First-principles data

When a neutral H interstitial in SiSn [Fmmm] (32-atom cell, Sn-rich) is calculated with BEEF-vdW (remark: doubtful: it includes the strain energy of another functional's geometry), the formation enthalpy is 0.40 eV.

We ran SevenNet-l3i5 (machine-learned potential) on a neutral Mg-on-Zn antisite in Mg₂Rh₂Zn [P4/mbm, no. 127] (40-atom cell, from the pure elements) and found that its formation enthalpy is 0.27 eV.

When a neutral In-on-Al antisite in InGa₂AlSb₄ [I4̄2m, no. 121] (32-atom cell, from the pure elements) is calculated with r²SCAN, the formation enthalpy is 0.18 eV.

When a neutral As-on-Ga antisite (site 1 of 4) in Ga9NAs8 [P31m] (36-atom cell, from the pure elements) is calculated with GGA-PBEsol, the formation enthalpy is 1.52 eV.